compound  symmetry  theory  result
SrMgBr₄  P2/m, no. 10  r2SCAN+rVV10 shifted to the HSE06 gap  onset of direct absorption at 1 per μm 5.08 eV; calculated onset above band gap 0.22 eV; onset of direct absorption at 10 per μm 6.21 eV; direct absorption at 589 nm 0.00 per μm; efficiency of an ideal solar cell 0.5 μm thick by direct absorption 0.0 %
Ta₃ReRu  P4/mmm, no. 123  r²SCAN  interband ε2 (3 eV) 22; interband ε2 (5 eV) 15